Simulation summary

Formula  Symmetry  Case  Theory  ¹⁴N NQCC [MHz]  N↑ − N↓ in the atom's Voronoi cell [electrons]
wurtzite GaN  P63mc  Fe on Ga's site next to a vacancy of N, charge 0, spin 2, about Cs symmetry, nucleus: N with 3 Ga at 1.91 to 1.94 Å and 1 Fe at 2.02 Å, 2.02 Å from the atom with the most spin, mean of 2 alike  r²SCAN on HSE06 geometries  -0.79  0.086